Computed values

free-standing wz-GaN(10-10) (bulk space group P6_3mc, thickness of 6 cation layers), uncapped, biaxial strain: +2%; r2SCAN+rVV10 (remark: the same calculation in HSE06 missed its lab check; the k-mesh can miss a band edge); IP (bulk VBM, average of both sides): 5.94 eV
Pca2_1 HfO<sub>2</sub> (110) slab in vacuum (8 cation layers), polar axis along c, 1 HF adsorbed on each surface per 36 Å² cell; r2SCAN+rVV10 (remark: the same calculation in HSE06 missed its lab check; sensitive to the arrangement of H; the k-mesh can miss a band edge); IP (bulk VBM, average of both sides): 7.65 eV
M-phase (P21/c) Hf<sub>0.5</sub>Zr<sub>0.5</sub>O<sub>2</sub> (100) film with 12 layers of metal ions and vacuum on both sides, plane-by-plane Hf/Zr ordering, uncovered surfaces; one-shot HSE06 on r2SCAN+rVV10 orbitals and geometries (remark: not checked against measurements; the k-mesh can miss a band edge); mean IE of the two faces: 8.26 eV; electron affinity averaged over both surfaces: 3.10 eV; calculated energy band gap (counting any surface states): 5.2 eV
a free-standing (001) film of 6 cation layers cut from polar orthorhombic (Pca21) ZrO2, polar axis c, 1×2 cell, with 1 × (OH⁻ added on the positive face and H⁺ added on the negative face) per 53 Å² cell; one-shot HSE06 on r2SCAN+rVV10 orbitals and geometries (remark: this method missed its lab check; sensitive to the arrangement of H; the k-mesh can miss a band edge); bulk-based ionization potential (IP) of the positive polar face: 8.98 eV; bulk-based ionization potential (IP) of the negative polar face: 7.76 eV
slab model of the tetragonal ZrO<sub>2</sub> (101) surface (P42/nmc, free-standing, 6 cation layers), indexed on a 3.6 × 3.6 × 5.2 Å cell, bare, doped with 1 La for Zr and 1 interstitial H per 45 Å² cell, dopants in the second cation layer; one-shot HSE06 on r2SCAN+rVV10 orbitals and geometries (remark: not checked against measurements; the k-mesh can miss a band edge); ionization energy (IE) on the side nearer the dopant atoms: 7.78 eV; ionization potential on the side away from the dopants: 7.76 eV; electron affinity χ on the dopant side: 2.47 eV; E<sub>vac</sub> − E<sub>CBM</sub> at the far surface: 2.46 eV; calculated energy band gap (counting any surface states): 5.3 eV